Simulation summary

Calculations on Y$_{2}$MnPt$_{3}$Si$_{4}$ (space group P$\bar{4}$m2, No. 115) with HSE06 yield a calculated band gap of 0.0 eV.

With LAK, we obtain for Pb2MnWO6 (space group Fm-3m) (remark: doubtful: it includes the strain energy of another functional's geometry) a formation energy of -2.0 eV per atom.

With MGGAC, we obtain for KAgO$_{2}$ (space group Pmmm, No. 47) a hole mass (harmonic mean over directions) of 1.758 m_e.

Calculations on Ni$_{2}$Co$_{3}$In$_{3}$ (space group P$\bar{6}$2m, No. 189) with optPBE-vdW (remark: doubtful: it includes the strain energy of another functional's geometry) yield a formation energy of 0.2 eV per atom.

With HSE06+D3, we obtain for C$_{7}$H$_{6}$Cl$_{4}$N$_{2}$O$_{2}$ (space group Cc, No. 9) (8 GPa) (remark: doubtful) an electron effective mass of 2.64 electron masses.

Calculations on Y$_{2}$Zr$_{2}$O$_{7}$ (space group Fd$\bar{3}$m, No. 227) (+3.6% [001] uniaxial strain, lateral dimensions fixed) with HSEsol yield a calculated band gap of 4.4 eV.

Experiment gives CdSnO3 (perovskite type, Pnma) a density of 7.615 g/cm³ (X-ray cell volume). With PBEsol, we obtain for CdSnO$_{3}$ (space group R32, No. 155) a density of 7.150 g/cm³, a mean distance to the nearest neighbour of 2.115 Å, a lattice constant a of 5.581 Å, a lattice constant c of 14.42 Å and a mean distance from the Cd site to its 6 nearest neighbours of 2.331 Å.

With PBEsol, we obtain for Ti2Co2SiGe (space group Pm) (Pm order with 58% unlike pairs) a volume of 13 Å³ per atom.

Calculations on W$_{2}$MoO$_{6}$ (space group P$\bar{3}$1m, No. 162) with LAK (remark: doubtful: it includes the strain energy of another functional's geometry) yield a formation energy of -2.0 eV per atom.

With PET-OMat-S (machine-learned potential), we obtain for RbCrSe2 (space group R-3m) a bulk modulus of 44 GPa.

Calculations on Ni$_{7}$Ge (space group Pmm2, No. 25) with PBEsol yield a density of states within about 0.2 eV of the Fermi level of 1.588 states/eV per atom, a spin polarisation near the Fermi level of -57.03 % and a largest spin moment on one atom of 0.548 μB.

With r²SCAN+rVV10, we obtain for Pd2NiIn4 (space group R-3m) a volume of 20 Å³ per atom.